Computed values

Within r2SCAN meta-GGA, BiNaSeTe (space group R3m) is found to have a ρ of 6.12 g/cm³, a decomposition energy ΔE$_{d}$ (compound minus competing phases) of 6 meV per atom and an atomisation energy per atom of 2.79 eV per atom.
Within HSE06 hybrid DFT, PbRa$_{2}$ (space group Pnma) is found to have a calculated band gap of 0.00 eV.
Ag$_{2}$GeHgS$_{4}$ (space group I$\bar{4}$2m) was studied in r2SCAN meta-GGA, where its calculated band gap equals 0.55 eV.
LaO$_{6}$Ta$_{2}$ (space group Pnma) was studied in r2SCAN, for the best-conducting or the mean polarisation, where its lowest plasmon energy (best-conducting or mean polarization) equals 1.86 eV.
Within HSE06+D3, LiTiO(AsO4) (space group Cmme) is found to have a cell volume per atom of 11.4 Å³/atom.
Within r2SCAN meta-GGA, Hf$_{2}$Se$_{3}$Te (space group Pm) is found to have a cell volume per atom of 28.3 Å³/atom.
Within r2SCAN, with independent particles, MgP$_{4}$SSc$_{4}$ (space group I4/mmm) (gap: HSE06, wavelength: 300, period: 82, width: 25, height: 123) is found to have a film refractive index at 300 nm of 2.49 and an imaginary refractive index k of the film at 300 nm of 1.94.
B$_{7}$Cs$_{3}$O$_{12}$ (space group R3m) was studied in GGA-PBEsol, where its cell volume per atom equals 13.8 Å³/atom.
Within HSE06+D3, As$_{2}$SSe$_{2}$ (space group R$\bar{3}$m) is found to have a calculated band gap of 0.66 eV. Experiment gives As2SSe2 (amorphous) an optical gap of 1.62 eV (298 K, photon energy where absorption coefficient is about 8 cm-1, optical transmission).
Be3N2 (space group Ia-3) was studied in r2SCAN meta-GGA, where its net magnetization equals 0.00 μB/atom.
Within r2SCAN meta-GGA, half-Heusler LuPtSb (space group F-43m) is found to have a formation energy per atom of -1.31 eV per atom.
SbTe$_{3}$TiZr$_{3}$ (space group P$\bar{6}$m2) was studied in r2SCAN meta-GGA, where its net magnetization equals 0.00 μB/atom.
DySc2Ta3N6 (space group P63/mcm) was studied in r2SCAN meta-GGA, where its K$_{0}$ equals 282 GPa.
Within r2SCAN meta-GGA, B$_{6}$Nb$_{5}$Ni$_{2}$Tc (space group Amm2) is found to have a K$_{0}$ of 278 GPa.
Within HSE06+D3, CdSSeSr (space group R3m) is found to have a calculated min. direct gap of 3.01 eV, a ρ of 5.41 g/cm³ and a decomposition energy ΔE$_{d}$ (compound minus competing phases) of 74 meV per atom.
NiPtS2Br2 (space group P-3m1) was studied in r2SCAN+rVV10, where its K$_{0}$ equals 39 GPa.
The (221) facet of GeMo$_{2}$Tc (space group P4$_{2}$/mmc) was studied in GGA-PBEsol, where its work function φ equals 4.33 eV.
Within r2SCAN+rVV10, SiTe$_{3}$Tl$_{2}$ (space group Pnma) (temperature: 300) is found to have a lattice contribution to the thermal conductivity at 300 K, maximized over direction (Boltzmann equation, r2SCAN functional) of 0.87 W/mK, a direction-averaged phonon thermal conductivity of the isotopically pure crystal at 300 K from the Boltzmann transport equation with r2SCAN of 0.45 W/mK, a 4-phonon to total scattering rate ratio for heat-carrying modes (phonon BTE, r2SCAN, 300 K) of 13.0 %, a MFP below which phonons contribute 50% of κ$_{lat}$ at 300 K (r²SCAN, BTE) of 2.6 nm, a κ$_{L}$ along a at 300 K (BTE, r2SCAN) of 0.27 W/mK and a component of the lattice thermal conductivity tensor along b at 300 K (DFT-r2SCAN, BTE) of 0.87 W/mK.
The (111) facet of Ga$_{3}$Ge$_{4}$Ir$_{3}$ (space group Im$\bar{3}$m) was studied in r2SCAN meta-GGA, where its work function φ equals 4.55 eV.
Within RPBE against the same mixture relaxed again, NOTi$_{3}$ (space group R$\bar{3}$) (compare: mixture) is found to have a RPBE energy relative to the mixture of competing phases of 45 meV per atom.
Within r2SCAN meta-GGA, O$_{6}$SiTeZn (space group P4$_{2}$nm) is found to have a r2SCAN high-frequency relative permittivity of 4.00.
PoRuSe (space group Pca2$_{1}$) was studied in HSE06 with spin-orbit coupling, where its HSE06+SOC band gap equals 0.46 eV, its valence-band-edge spin splitting calculated with HSE06 equals 280 meV, its HSE06 spin-splitting energy ΔE at the CBM equals 11 meV, its CBM k-linear spin-splitting strength (HSE06+SOC) equals 0.38 eV Å, its Rashba-like share of the spin pattern at the bottom of the conduction band (HSE06 hybrid functional) equals 0.00 % and its HSE06 single-axis weight of the spin polarisation at the bottom of the conduction band equals 53 %.
Ni2Al2O7 (space group C2/m) was studied in HSE06 hybrid DFT, where its calculated min. direct gap equals 3.04 eV.
Within r2SCAN meta-GGA, InNa$_{2}$Pt (space group P6$_{3}$/mmc) is found to have a net magnetization of 0.00 μB/atom.
The (110) facet of orthorhombic magnesium silicon nitride (space group Pna2$_{1}$) was studied in r2SCAN+rVV10 (remark: may be polar), where its E$_{surf}$ equals 2.61 J/m2.
Within r2SCANh, Ge$_{2}$Li$_{2}$Te$_{3}$ (space group R$\bar{3}$m) is found to have a cell volume per atom of 25.1 Å³/atom.
Within r2SCAN+U+rVV10, nickel orthosilicate spinel is found to have a calculated min. direct gap of 3.72 eV.
silver thiophosphate (Ag$_{3}$PS$_{4}$) (space group Pmn2$_{1}$) (gap: G0W0, wavelength: 193, period: 100, width: 30, height: 150) was studied in r2SCAN+rVV10 with the gap of G₀W₀@r2SCAN, with independent particles, where its film refractive index at 193 nm equals 2.30 and its imaginary refractive index k of the film at 193 nm equals 1.35.
Within r2SCAN meta-GGA, BaO$_{6}$Ru$_{2}$ (space group P$\bar{3}$1m) is found to have a lowest optical phonon frequency ω$_{opt}$(Γ) of 92 cm-1.
LaO$_{6}$SbSi (space group P312) was studied in r2SCAN meta-GGA, where its fully quasi-harmonic mean linear thermal expansivity at T = 300 K computed with r2SCAN equals 3.8 ×10⁻⁶ K⁻¹, its r²SCAN fraction of the positive part of CTE(300 K) compensated by modes with γ$_{i}$ < 0 equals 12 % and its r2SCAN-calculated κ$_{ph}$/CLTE at T = 300 K equals 2.32 MW/m.
Within r2SCAN, with independent particles, paramontroseite vanadium dioxide is found to have an imaginary refractive index k of the film at 365 nm of 0.66 and a film refractive index at 365 nm of 2.82.
The (10$\bar{1}$0) facet of SbTe$_{2}$Zn$_{3}$ (space group P3m1) was studied in r2SCAN+rVV10, where its E$_{surf}$ equals 0.47 J/m2.